P2/c ScNbO4(11-1) on P2/c InTaO4(11-1), fit 3 / r²SCAN+rVV10 with HSE06 band edges / band offset VBM(ScNbO4) − VBM(InTaO4): 0.0154 eV / band offset CBM(ScNbO4) − CBM(InTaO4): -0.207 eV